ordered Sn₀.₂₅Ge₀.₇₅Se₀.₇₅Te₀.₂₅ (R3m), Cu incorporated on the Sn sublattice, on 1 of 4 sublattice sites by PBEsol (remark: doubtful: it relaxed to a cell whose proportions differ from the given one's by over 8%) => substitution energy 0.85 eV
Nb₂ZrN₃ (P-6m2), O incorporated on the N sublattice (site 1 of 3), on 1 of 24 sublattice sites by r²SCAN => substitution energy -1.31 eV
Pt₂Sc₃Mg (Pmc2₁), Ti incorporated on the Sc sublattice (site 1 of 3), on 1 of 12 sublattice sites by HSE06 => substitution energy 0.78 eV
YLa₂MgO (P4/mmm), N incorporated on the O sublattice, on 1 of 6 sublattice sites by SevenNet-l3i5 (machine-learned potential) => substitution energy 2.38 eV
Sn₃HfSe₈ (P-1), S incorporated on the Se sublattice (site 1 of 4), on 1 of 16 sublattice sites by HSE06+D3(BJ) (remark: doubtful: it includes the strain energy of another functional's geometry) => substitution energy -0.51 eV
Hf₅Si₃ (P6₃/mcm), Ru incorporated on the Si sublattice, on 1 of 12 sublattice sites by optB86b-vdW (remark: doubtful: it includes the strain energy of another functional's geometry) => substitution energy 1.57 eV
PtNi3CuAl3 (P4mm), Rh substituting for Pt, 1 in 4 by PET-OMat-S (machine-learned potential) => substitution energy 0.07 eV
MnCo2Sn (Fm-3m), Ni substituting for Co, 1 in 16 by MACE-MPA-0 (machine-learned potential) => substitution energy -0.08 eV
Co3Pd2CuSe8 (R3m), Bi substituting for Pd (4-fold site), 1 in 4 by r²SCAN => substitution energy 1.49 eV
RuSeTe (P2₁/c), Bi incorporated on the Te sublattice, on 1 of 8 sublattice sites by MACE-MPA-0 (machine-learned potential) => substitution energy 0.64 eV
Hg₂CdS₂Se (Cmc2₁), Cl incorporated on the Se sublattice, on 1 of 6 sublattice sites by SCAN+rVV10 (remark: doubtful: it includes the strain energy of another functional's geometry) => substitution energy -0.29 eV
Cu₂Au₃Ge (P4/mmm), Sb incorporated on the Ge sublattice, on 1 of 4 sublattice sites by HSE06 (remark: doubtful) => substitution energy -0.02 eV
AlGa₅As₅Sb (Cm), Bi incorporated on the Sb sublattice, on 1 of 4 sublattice sites by r²SCAN-L (remark: doubtful: it includes the strain energy of another functional's geometry) => substitution energy 0.66 eV
InCuPd₆ (P4/mmm), Zn incorporated on the Pd sublattice (next to 2 Cu, 2 In and 8 Pd), on 1 of 24 sublattice sites by PET-MAD-S 1.6 (machine-learned potential) => substitution energy -0.93 eV
Zr₅P₂S₄ (R-3m), C incorporated on the P sublattice, on 1 of 6 sublattice sites by HSE06+D3(BJ) (remark: doubtful: it includes the strain energy of another functional's geometry) => substitution energy 1.26 eV
PdCs₂S₂ (Immm), P incorporated on the S sublattice, on 1 of 14 sublattice sites by HSE06 => substitution energy 1.75 eV